DFT results

Crystal	System	Functional	Remark	Energy of the transition state less that on the clean surface, both relative to the gas [eV]
reaction Ru(cymene)(chd)* → Ru(cyclo[CH2CHCHCHCHCH])(cymene)* + H* on Ru(0001) precovered with 10.1 H per nm²	1.59 nm² cell, chd: 1,3-cyclohexadiene, cymene: p-cymene	RPBE//rev-vdW-DF2	the search may have missed a lower arrangement of the layer	0.31
the reaction Rh(cod)(Cp)* → Rh(cyclo[CH2CH2CHCHCH2CHCHCH])(Cp)* + H* on Rh(111) precovered with 5.7 NH per nm²	1.57 nm² cell, cod: 1,5-cyclooctadiene	RPBE//rev-vdW-DF2	it binds differently on the clean surface	1.10
reaction MoH2Cp2* → MoH2(cyclo[CCHCHCHCH])(Cp)* + H* on Mo(110) precovered with 1.1 (Cp) per nm²	supercell area of 1.75 nm²	optB88-vdW//rev-vdW-DF2	the same calculation in rev-vdW-DF2 missed its lab check on clean surfaces' barriers; the clean surface's value is doubtful	0.28